{"compound": "amorphous Ga-Zn oxide (Ga:Zn = 1:1)", "system": "Ga atom (bonded to 4 O; 1.97 Å from the defect) at an O vacancy (charge +2; the missing O was bonded to 2 Ga and 1 Zn; nearest metals Ga at 2.0 Å, Ga at 2.1 Å, Zn at 2.5 Å, Ga at 3.3 Å and Ga at 3.4 Å)", "method": "r²SCAN", "remark": "not checked against measurements; a learned potential made the glass; without the cell's charged background, about 0.2 eV higher per unit of positive charge; with the core hole its sign may differ", "initial-state Ga 1s core-level binding energy shift relative to the Ga average in the defect-free film [eV]": 0.63, "ΔE_B(Ga 1s, initial state) with respect to the same site in the defect-free cell [eV]": 0.98}